Simulation summary

formula	case	method	remark	result
clean Si(111)-2×2 with adatoms	band of the symmetric Si-H stretch of SiH3 bonded to Si (one mode per cell) at the reacting site after the step Si2H6(g) → Si2H5* + H* (at an adatom and the nearest rest atom (bare Si and bare Si)), 1.5 nm² surface cell	PBEsol	the product may have lower forms	mean length of the bonds involved in the stretch 1.500 Å
amorphous SiO₂ surface model (OH coverage = 4.1 nm⁻²)	band of the Si-O stretch of OH bonded to Si (mixed with the motion of the slab's own bonds; bend of OH bonded to Si; one mode per cell) at the reacting site after the step O-H* + Si2Cl6 → O-Si(SiCl3)Cl2* + HCl (SiCl3 = trichlorosilyl), 1.5 nm² surface cell	r2SCAN+rVV10	one small patch, and a learned potential made the glass; the product may have lower forms	mean length of the bonds involved in the stretch 1.627 Å; Cartesian interatomic force constant along the bond 26.4 eV/Å²